DFT (PBEsol) gives Au5In in #25 a mass density of 17.11 g/cm^3, a mean NN distance of 2.853 Å, a unit cell dimension a of 3.074 Å, a unit-cell parameter b of 4.680 Å, a lattice parameter c of 14.84 Å and an average nearest-neighbor distance at the 12-coordinate Au site of 2.923 Å. DFT (PBE) gives spinel CdAl2S4 in Fd-3m a mass density of 3.511 g/cm^3, a mean NN distance of 2.458 Å, a unit cell dimension a of 10.37 Å and an average nearest-neighbor distance at the 4-coordinate Cd site of 2.509 Å. When CdAl2S4 (Fd-3m) is measured, the density is 3.65 g/cm³ (spinel, phase made at high pressure) and a = 10.24 Å (spinel, metastable high-pressure phase). PBE+D3(BJ) gives Nb2O3Se in #156 a mass density of 6.135 g/cm^3, a mean NN distance of 2.167 Å, a unit cell dimension a of 3.059 Å, a lattice parameter c of 10.45 Å and an average nearest-neighbor distance at the 3-coordinate O site of 2.092 Å. DFT (PBEsol) gives In2BP2As in #44 a mass density of 5.028 g/cm^3, a mean NN distance of 2.188 Å, a unit cell dimension a of 3.835 Å, a unit-cell parameter b of 11.53 Å, a lattice parameter c of 5.638 Å and an average nearest-neighbor distance at the 4-coordinate B site of 2.092 Å. DFT (PBE) predicts that AlBAs2 in #160 has a mass density of 4.177 g/cm^3, a mean NN distance of 2.196 Å, a unit cell dimension a of 3.715 Å, a lattice parameter c of 18.72 Å and a mean radius of the first coordination shell around the arsenic site of 2.260 Å. r2SCAN meta-GGA predicts that ZnSnSb2 in I-42d has a mass density of 5.623 g/cm^3, a mean NN distance of 2.693 Å, a unit cell dimension a of 6.313 Å, a lattice parameter c of 12.67 Å and an average nearest-neighbor distance at the 4-coordinate Sb site of 2.740 Å. Experiment gives it a density of 5.752 g/cm³ (chalcopyrite, X-ray) and a = 6.28, c = 12.56 Å (chalcopyrite). DFT (PBE) predicts that Gd3AlC in #221 (biaxially strained by +1% in the (001) plane) has a mass density of 6.938 g/cm^3, a mean NN distance of 2.681 Å, a minimum first-shell distance around C of 2.457 Å, a distance from C to its farthest first-shell neighbor of 2.494 Å and an out-of-plane strain normal to (001) of -0.474 %. DFT (PBEsol) predicts that ordered Si0.5Sn0.5 in #160 has a mass density of 4.546 g/cm^3, a mean NN distance of 2.521 Å, a unit cell dimension a of 4.222 Å, a lattice parameter c of 52.11 Å and an average nearest-neighbor distance at the 4-coordinate Sn site of 2.675 Å. r2SCAN meta-GGA predicts that SrNi2BiP in #107 has a mass density of 7.291 g/cm^3, a mean NN distance of 2.497 Å, a unit cell dimension a of 3.990 Å, a lattice parameter c of 12.73 Å and an average nearest-neighbor distance at the 2-coordinate Ni site of 2.212 Å. DFT (PBE) gives InBi in #221 a mass density of 9.047 g/cm^3, a mean NN distance of 3.380 Å, a unit cell dimension a of 3.903 Å and a minimum nearest-neighbour distance for Bi of 3.380 Å. DFT (PBEsol) predicts that ZrSi5C3Ge3 in #156 has a mass density of 4.605 g/cm^3, a mean NN distance of 2.178 Å, a unit cell dimension a of 3.053 Å, a lattice parameter c of 21.69 Å and an average nearest-neighbor distance at the 10-coordinate Zr site of 2.953 Å. DFT (PBEsol) gives ordered Cd0.875Hg0.125S in #8 a mass density of 5.184 g/cm^3, a mean NN distance of 2.526 Å, a unit cell dimension a of 13.46 Å, a unit-cell parameter b of 8.267 Å, a lattice parameter c of 7.160 Å and a ∠(a, c) of the conventional cell of 90.00 deg. r2SCAN meta-GGA gives Ca2BiTaO6 in #123 a mass density of 6.301 g/cm^3, a mean NN distance of 2.212 Å, a unit cell dimension a of 4.212 Å, a lattice parameter c of 8.410 Å and an average nearest-neighbor distance at the 12-coordinate Ca site of 2.981 Å. DFT (PBE) gives ordered NbVW0.5Mo0.5 in #12 a mass density of 9.611 g/cm^3, a mean NN distance of 2.725 Å, a unit cell dimension a of 8.906 Å, a unit-cell parameter b of 5.153 Å, a lattice parameter c of 5.208 Å and a ∠(a, c) of the conventional cell of 124.9 deg. DFT (PBE) predicts that Rb2AgCrF6 in #225 (-1% uniaxial strain parallel to [110]) has a mass density of 4.404 g/cm^3, a mean NN distance of 2.217 Å, a minimum first-shell distance around F of 1.941 Å, a distance from F to its farthest first-shell neighbor of 1.942 Å and an average strain perpendicular to the loading direction of 0.361 %. DFT (PBE) gives LuVO4 in #4 a mass density of 6.878 g/cm^3, a mean NN distance of 1.878 Å, a unit cell dimension a of 5.221 Å, a unit-cell parameter b of 5.099 Å, a lattice parameter c of 5.337 Å and a ∠(a, c) of the conventional cell of 99.89 deg. In experiments on LuVO4 (zircon-type, I41/amd), the density is 6.266 g/cm³ (single crystal, 296 K, X-ray density, single-crystal X-ray diffraction).